H|Ge1Si1|F at +0.5% strain with 5×10¹² electrons per cm²
functional: DFT (r2SCAN)
Stark shift of the gap: 13 meV

CN|Si4|H with 10×10¹² electrons per cm²
functional: VASP (PBE, rigid bands)
Stark shift of the gap: -18 meV
gate voltage: -2.56 V
capacitance-equivalent thickness: 1.84 nm